r2SCAN+D3(BJ) predicts that SbS2 in C2/m (+1% biaxial strain in the (001) plane) has a unit-cell parameter a of 13.81 angstrom, a unit-cell edge length b of 3.962 angstrom, a lattice parameter c of 5.476 angstrom, a calculated density of 4.367 g/cm^3, an average nearest-neighbour interatomic distance of 2.318 angstrom and a shortest S–X distance (X in the first shell) of 2.062 angstrom.